DFT results

## hydroxylated (001) face of anatase-phase TiO2 bearing 4.7 terminal OH groups per square nanometer, C atom (in C6H16N, which has no bond to the surface; bonded to 3 H and C; one of 3 alike) of reacted NEt3 (turned into C6H16N (with H from the slab, with no bond to the surface)), coverage = 0.78/nm2
r²SCAN on r²SCAN+rVV10 geometries results
remark: the real surface's full reconstruction is left out; other products may be lower
Bader charge of C (ground state): 0.00 e
Bader charge of C (with the core hole, counting its charge): -1.14 e
adsorbate's gain of Bader electrons with the core hole (which overstates the charge transfer): 0.05
range of the initial-state C 1s shifts over the like atoms (highest less lowest): 0.42 eV

## Ge, substitutional In complexed with substitutional C, at the measured lattice, charge -1, atom: C with 3 Ge at 2.05 to 2.06 Å and 1 In at 2.27 Å, part of the defect
r²SCAN results
Bader charge of C (ground state): -1.23 e

## HfO2(001) (monoclinic, clean surface), C atom (bonded to 3 H and In; one of 2 alike) of intact adsorbed InMe3, coverage = 0.95/nm2
r²SCAN on r²SCAN+rVV10 geometries results
remark: the surface is metastable, as it has a lower form
Bader charge of C (ground state): -0.40 e
Bader charge of C (with the core hole, counting its charge): -1.22 e
adsorbate's gain of Bader electrons with the core hole (which overstates the charge transfer): 0.13

## hydroxylated α-cristobalite SiO2(101) (single silanols, 4.9 OH/nm²), C atom (in C12H21O5Ti; bonded to 3 H and C; C-C 1.49 Å) of the adsorbed product of the step O-Ti(C5Me5)(OMe)2* + O3 → O-Ti(OMe)2(C5Me5O3)* (earlier: Ti(C5Me5)(OMe)3 binds at O-H and loses OMe as MeOH), coverage = 0.61/nm2
r²SCAN on r²SCAN+rVV10 geometries results
remark: the product may have lower forms
Bader charge of C (ground state): 0.03 e
Bader charge of C (with the core hole, counting its charge): -1.12 e
adsorbate's gain of Bader electrons with the core hole (which overstates the charge transfer): 0.11